{"formula": "low-cristobalite SiO2 (101) facet carrying trimethylsilyloxy groups at 2.4/nm² and OH at 2.4/nm²", "case": "C atom (in a molecule with no bond to the surface; bonded to 3 H and C) of intact adsorbed butanal, coverage 0.61 per nm²", "xc": "r²SCAN on r²SCAN+rVV10 geometries", "remark": "one of several forms of this termination; at best metastable, as a reacted form is lower", "net Bader charge of the carbon atom in the ground state [e]": 0.07, "C Bader charge (core-hole state, incl. hole charge) [e]": -1.09, "adsorbate's uptake of Bader electrons in response to core ionisation (overstates the charge transfer)": 0.06}